HSE06-D3(BJ)//r2SCAN+rVV10 gives MoCl5 adsorbed on a full inhibitor layer of acetylacetone (enol) (bound by Hacac + OH* → C5H7O2* + H2O; 3.1 per nm²) on amorphous Ta₂O₅ surface with an OH density of 4.7 nm⁻² (1.27 nm² cell) (remark: not checked against measurements; one patch of a glass that a learned potential made; the slab has a lower form) a molecular E_ads, negative for exothermic adsorption of -1.11 eV.

transition-state theory on HSE06-D3(BJ)//r2SCAN+rVV10 predicts that the etch step (*Si)GeH2F + HF(g) → *SiH + GeH2F2(g) (HF breaking the last Ge-Si back bond) on Si(111) with one H on each top Si atom (1.15 nm² cell) (remark: r2SCAN+rVV10 missed its lab check on barriers) has a log10 of the reaction rate per free site (s⁻¹) from the gas at 1 Torr and 25 °C of -23.3, a log10 of the reaction rate per free site (s⁻¹) from the gas at 1 Torr and 250 °C of -12.2, a log10 of the reaction rate per free site (s⁻¹) from the gas at 1 Torr and 600 °C of -6.2, a log10 of the first-order rate constant in s⁻¹ for reaction of the adsorbed reactant at 25 °C of -19.4, a log10 of the first-order rate constant in s⁻¹ for reaction of the adsorbed reactant at 250 °C of -6.0 and a log10 of the first-order rate constant in s⁻¹ for reaction of the adsorbed reactant at 600 °C of 1.2.

PBEsol gives the step along [011] on the Al-terminated (100) surface of NiAl (Pm-3m, no. 221) (unreconstructed, one layer high, from the vicinal (6 -1 1) surface with terraces 12.2 Å wide, lowest-energy edge termination in PBEsol at midway chemical potentials, whose least coordinated atom is Al with 7 neighbours, with 1 fewer Al atom per period than the crystal and its terraces would have, for the Al atom with 7 neighbours within 2.98 Å) an atomic shift from the bulk-truncated position perpendicular to the vicinal plane (positive toward the vacuum) of -0.12 Å and a mean bond strain with respect to the bulk crystal of -2.3 %.

harmonic transition-state theory on r2SCAN+rVV10//rev-vdW-DF2 predicts that CH₃C(C)C(CH)CH₂* dissociation to CH₃C(C)C(C)CH₂* + H* at the (10-15) surface of ruthenium (remark: the same calculation in rev-vdW-DF2 missed its lab check on barriers) has a base-10 logarithm of the per-site reverse rate constant in s⁻¹ at 300 °C and unit coverages of 5.2.

r²SCAN predicts that substitutional O on the N site in β-Si₃N₄ (P6₃/m, no. 176) (on the N site with 3 Si neighbours at a mean 1.74 Å, net spin 1 μB at charge -2 and 0 μB at charge -3, in a metastable form at charge -2) (remark: it has rearranged away from the named sites; one charge is never the lowest (negative U); from an extrapolated curve; such barriers missed their lab check, and real ones can be far lower) has a hole capture barrier Eb (classical, CCD, initial charge state q = -3) of 1.82 eV.

rev-vdW-DF2 gives the decomposition of the AlCl adsorbate to Al and Cl adatoms on molybdenum (110) a length of the breaking Al-Cl bond in the transition state of 2.33 Å, a magnitude of the imaginary frequency at the transition state in the rigid-slab approximation of 9 cm-1, a Q_ads^TS (Bader, net) of -0.03 e and a ΔZPE‡ (forward) of -0.01 eV.

scalar-relativistic r2SCAN gives a single gas-phase pair of neutral Lu and Pt atoms (lowest electronic state found, positive if the Pt end is positive) a dipole moment at a separation of 1.6 Å of -1.45 D, a dipole moment at a separation of 1.8 Å of -1.90 D and a dipole moment at a separation of 2 Å of -2.55 D.

r²SCAN predicts that F occupying the oxygen site in amorphous 5:1:3 In-Ga-Zn oxide (remark: a learned potential made the glass; not checked against measurements; the sites that gave a value needn't be typical) has a standard deviation across sites of the reaction energy ΔE for V_O (q = 0) + ½F₂ → filled vacancy (q = +1) at EF = E_CBM of 0.36 eV and a standard deviation across sites of the reaction energy ΔE for V_O (q = +2) + ½F₂ → filled vacancy (q = +1) at EF = E_CBM of 0.36 eV.

r²SCAN gives a vacant Al site complexed with an interstitial H atom in alpha-Al₂O₃ (R-3c, no. 167) (charge -2, C1 symmetry, local vibrational mode: the 3rd highest of 3, a bend or wag of H across its bond to O) a mode frequency (harmonic) of 934 cm-1.

HSE06 predicts that substitutional B on the Si site complexed with substitutional Sn on the Si site in α-quartz SiO₂ (P3₂21, no. 154) (charge 0, spin 1/2, about C1 symmetry) has a total net spin on boron atoms of -0.02 electrons, a total net spin on oxygen atoms of 1.02 electrons, a total net spin on silicon atoms of 0.00 electrons and a total net spin on tin atoms of 0.00 electrons.

r2SCAN+rVV10 predicts that the reaction Ru(EtCp)2 → C14H17Ru* + H* (by C-H scission; Ru(EtCp)2 = bis(ethylcyclopentadienyl)ruthenium) at a full inhibitor layer of pivalic acid (bound by tBuCOOH → C5H9O2* + ½ H2; 3.4 per nm²) on bare (111) face of copper (1.48 nm² cell) (remark: not checked against measurements; the inhibitors move aside, over an unknown barrier) has an E(adsorbed products) − E(separated reactants) of 1.15 eV.

rev-vdW-DF2//r2SCAN+rVV10 gives the reaction OH* + BuCCH → C6H9* + H2O (BuCCH = 1-hexyne) on amorphous HfO₂ surface with an OH density of 6.7 nm⁻² (1.19 nm² cell) (remark: r2SCAN+rVV10 missed its lab check on barriers; one patch of a glass that a learned potential made) an energy barrier with respect to the adsorbed state of 1.08 eV and a transition-state energy relative to the separated reactants of 0.22 eV.

HSE06 on r2SCAN geometries gives an O atom (bonded to 4 Zn; 3.02 Å from the defect) at an O vacancy holding one H (charge +1; as H on metal; the missing O was bonded to 4 Zn; nearest metals Zn at 2.0 Å, Zn at 2.0 Å, Zn at 2.0 Å, Zn at 3.0 Å and Zn at 3.4 Å) in In-Ga-Zn oxide (amorphous, 1:1:4 metal atomic ratio) (remark: such values missed their lab check; a learned potential made the glass; the sign means little, as η is near 1) a ¹⁷O quadrupole coupling constant (C_Q) of 1.77 MHz.

rev-vdW-DF2 gives the reaction Co(CO)* → Co* + CO* on Co/Si-terminated CoSi(100) precovered with 9.4 SiCl per nm² (1.17 nm² cell) (remark: the barrier may be too high, as the path starts above the reactants' lowest state; the layer rearranges into a higher form than its reference, and a lower one may exist) a length of the breaking Co-C bond in the transition state of 2.81 Å, a magnitude of the imaginary frequency at the transition state in the rigid-slab approximation of 102 cm-1, a Q_ads^TS (Bader, net) of 0.16 e and a ΔZPE‡ (forward) of -0.08 eV.

r²SCAN gives an O atom (bonded to 1 In, 1 Ga and 1 Zn; 2.82 Å from the defect) at an O vacancy (charge 0; the missing O was bonded to 1 In, 1 Ga and 1 Zn; nearest metals In at 1.6 Å, Ga at 1.6 Å, Zn at 2.7 Å, Zn at 3.1 Å and Ga at 3.4 Å) in InGaZnO₄ in the amorphous state (remark: such values missed their lab check; a learned potential made the glass) a ¹⁷O quadrupole coupling constant (C_Q) of 4.89 MHz and a quadrupolar asymmetry parameter ηQ of 0.54.

r2SCAN+rVV10 with PBEsol's Born charges and ε∞ predicts that (Ga, W) co-doped rutile TiO₂ with 2 Ga and 1 W on Ti sites in 8 formula units (lowest arrangement found, stress-free, space group C2, the ideal rutile cell's axes a ≤ b, single domain at 0 K and fixed strain) (remark: this method missed its lab check; functionals disagree over twofold along one direction; functionals disagree on whether it's polar; the cell is polar, so this may be a frozen ferroelectric's response; undoped rutile TiO2 comes out much too soft) has an average total (electronic + ionic) dielectric constant of 129, an a-axis static dielectric constant of 162, a static permittivity in the b direction of 162 and a static dielectric tensor component εcc of 64.3.

r2SCAN-D4//PBE0-D3(BJ) predicts that the gas-phase reaction Al(CH2CHCH2)(CH3)2 → AlH(CH3)2 + CH2CCH2 (remark: the same calculation in ωB97M-V missed its lab check) has a ΔH_rxn at 298 K of 180.9 kJ/mol.

r2SCAN with HSE06 band edges predicts that substitutional Er on the Mg site in MgO (remark: a further charge may be stable; this method missed its lab check) has a most positive stable charge of 1 e and a lowest stable charge state of 0.00 e.

RPBE//rev-vdW-DF2 gives SiH₃I(ads) → SiH₂I(ads) + H(ads) on Si-terminated IrSi(011) (axes b < a < c) (remark: the saddle has no imaginary mode on a rigid slab; it probably has a faster way to split; the saddle is mainly another motion than the bond's breaking) an apparent activation barrier, referenced to the gas-phase reactant of 0.20 eV.

r²SCAN predicts that an O atom (bonded to 3 Ga; 2.68 Å from the defect) (the lower in coupling of 2 such) at an O vacancy holding one H (charge -1; as H on metal; the missing O was bonded to 3 Ga; nearest metals Ga at 1.1 Å, Ga at 1.6 Å, Ga at 2.5 Å, Ga at 3.1 Å and Ga at 3.4 Å) in Ga₂O₃ in the amorphous state (remark: such values missed their lab check; a learned potential made the glass; metals trap two of the electrons, and in HSE06 such forms are almost never as stable as charge +1) has a ¹⁷O quadrupole coupling constant (C_Q) of -6.16 MHz and a quadrupolar asymmetry parameter ηQ of 0.70.

HSE06 on r2SCAN geometries predicts that an O atom (bonded to 3 Ga at 1.86 to 1.89 Å) in In-Ga-Zn oxide (amorphous, 1:3:2 metal atomic ratio) (defect-free, quenched sample 1) (remark: such values missed their lab check; a learned potential made the glass) has a ¹⁷O quadrupole coupling constant (C_Q) of 5.79 MHz.

PBEsol on r2SCAN geometries gives the mean line of the regular N atoms inside the electrode in a stack of TaN(001)/a-HfO₂/TaN(001) MIM structure with 4.8 added oxygen atoms per nm² (remark: one small model of the interface; the stack has a lower, rebuilt form) a 1σ site-to-site variation in initial-state ΔBE(N 1s) of 0.13 eV.

LDA gives Hf-doped layered hexagonal GaN with charge-compensating cation vacancies (Hf on 18.8%, vacancies on 6.25% of cation sites), layers held flat (stress-free, one quasi-random Ga36Hf9N48 cell) (remark: not checked against measurements) an a-axis lattice parameter of 3.363 Å and a cell parameter c of 4.599 Å.

r²SCAN gives an interstitial N2 molecule in amorphous In-Zn oxide (In:Zn = 5:1) (at a site beside a void where it rests at charge 0 as an N2 molecule, with N bonded to In at 2.63 Å, and N bonded to In at 2.62 Å, Fermi level at the conduction band minimum, against N2 gas) (remark: a learned potential made the glass; not checked against measurements; without dispersion; one site in one model) an E_form, charge state 0 of 1.48 eV.